compound	functional	energy at the lower step edge relative to the terrace [eV]
Sb monomer at a close-packed step on Cu(100)	GGA-PBEsol	-0.347